Computed values

Calculations on NbSnS2Se2 (space group P3m1) with PBE+D3(BJ) yield a volume of 21.8 Å³ per atom.